| Compound | Symmetry | System | Theory | Modulus of rigidity (Hill average) [GPa] | Young's modulus (Voigt–Reuss–Hill average) [GPa] | Highest Gamma-point phonon wavenumber of the calculated cell [cm⁻¹] | Relative energy E<sub>rel</sub> (reference: Cm ordering) [meV atom⁻¹] | Isotropic Poisson ratio (VRH) | Polycrystalline longitudinal sound velocity [km/s] |
|---|---|---|---|---|---|---|---|---|---|
| Cu<sub>2</sub>GeS<sub>3</sub>TeZn | P1 | P1 order with 42% unlike pairs | PET-OMat-S (machine-learned potential) | 29.06 | 75.47 | 343.3 | 5.560 | 0.299 | 4.583 |